Calculated properties

crystal  space group  functional  electron effective mass [m0]
Ba3PbCl4F4  P4mm  r2SCAN  0.92
C₁₂H₁₆CdN₂O₁₀  P1̄, No. 2  r²SCAN+rVV10  6.90
BaMgSnAs2  Cmc21  r²SCAN+rVV10  0.40
C₇H₄CoO₂S  C2/c, No. 15  r²SCAN+rVV10  4.70
K2Pd(SO4)2  P-1  r2SCAN  6.20
moëloite (Pb₆S₁₇Sb₆)  -  r2SCAN  0.49
BaCsO₄Pa  I4mm, No. 107  r2SCAN  25.00
C₁₂H₁₂O₄  C2/m, No. 12  r²SCAN+rVV10  5.00
FrInO₂  I4̄2d, No. 122  r2SCAN  0.30
Y2Se3  C2/c  r²SCAN+rVV10  0.43
CaO₆SiTe  P3̄1c, No. 163  r2SCAN  0.62
O₆SnTeZn  P3̄1c, No. 163  r2SCAN  0.27
lithiomarsturite (Ca₂HLiMn₂O₁₅Si₅)  -  r²SCAN+U  0.48
BaBi2SnS6  R3  r²SCAN+rVV10  1.20
Ag₃Cl₆Y  R3̄, No. 148  r²SCAN+rVV10  0.39
AgGe₂LaS₆  C2/c, No. 15  r2SCAN  0.87